Within MACE-MPA-0 (machine-learned potential), Cu4PtAg4 [I4/mmm] (remark: doubtful: the cell and its end members may not have kept one structure) is found to have an alloy formation enthalpy from the I4/mmm parent compounds Pt<sub>5</sub>Ag<sub>4</sub> and Cu<sub>5</sub>Ag<sub>4</sub> of -36.84 meV/atom.